Calculations on a C atom (in CO; bonded to O, and to 3 Cu of the surface) of the adsorbed product of the step CoCp(CO)2 → Co(C5H5)(CO)* + CO* on pristine copper (111) substrate (coverage 1.14 per nm²) with r2SCAN+rVV10 (remark: not fully relaxed in its magnetic state; the product may have lower forms) yield a d_C-O of 1.17 Å, a distance from C to the nearest surface Cu atom of 2.01 Å, a d_max(C–Cu) to the surface of 2.04 Å and a z coordinate relative to the highest non-hydrogen atom of the slab without adsorbate of 1.5 Å.

Calculations on a C atom (bonded to O and 2 C; one of 6 alike) of intact adsorbed In(acac)3 on hydroxylated α-Al2O3(0001) surface with 15.3 bridging OH groups per nm² (coverage 0.73 per nm²) with r2SCAN+rVV10 yield a d_C-O of 1.27 Å, a shortest C–C bond length of 1.41 Å, a C-C bond length (max) of 1.50 Å and a z coordinate relative to the highest non-hydrogen atom of the slab without adsorbate of 3.0 Å.

Calculations on a C atom (in C6MoO6; bonded to O and Mo; one of 2 alike) of reacted Mo(CO)6 (split into C5MoO5 (on Ta) and CO (on Ta)) on bare θ-TaN(0001), ending in Ta (coverage 1.12 per nm²) with r2SCAN+rVV10 (remark: the surface is metastable, as it has a lower form; other products may be lower) yield a d_C-O of 1.14 Å, a d_C-Mo of 2.05 Å and a z coordinate relative to the highest non-hydrogen atom of the slab without adsorbate of 3.9 Å.

With r2SCAN+rVV10, we obtain for a C atom (in C5O5W; bonded to O and W; one of 5 alike) of reacted W(CO)6 (split into C5O5W (on Ge) and CO (on Ge)) on bare Ge(100), with buckled dimers (p(2×2)) (coverage 0.78 per nm²) (remark: other products may be lower) a d_C-O of 1.15 Å, a d_C-W of 2.03 Å and a z coordinate relative to the highest non-hydrogen atom of the slab without adsorbate of 2.0 Å.

Calculations on a C atom (in C4H9O; bonded to O and 3 C) of reacted tBuOH (split into C4H9O (on Si) and H (on Ge)) on dimerized (100) surface of Si0.5Ge0.5 with (2×1) periodicity and one hydrogen atom adsorbed on each dimer atom (coverage 0.82 per nm²) with r2SCAN+rVV10 (remark: one random arrangement of the alloy; other products may be lower) yield a d_C-O of 1.45 Å, a carbon–carbon bond length of 1.52 Å and a z coordinate relative to the highest non-hydrogen atom of the slab without adsorbate of 2.8 Å.

Calculations on a C atom (in C5HF6O2; bonded to O and 2 C; one of 2 alike) of reacted hexafluoroacetylacetone (enol) (split into C5HF6O2 (on Hf) and H (on O)) on fluorinated monoclinic HfO2(001), with 7.6 bridging F per nm² (coverage 0.95 per nm²) with r2SCAN+rVV10 (remark: one of several forms of this termination; the surface is metastable, as it has a lower form; other products may be lower) yield a d_C-O of 1.26 Å, a shortest C–C bond length of 1.39 Å, a C-C bond length (max) of 1.54 Å and a z coordinate relative to the highest non-hydrogen atom of the slab without adsorbate of 2.1 Å.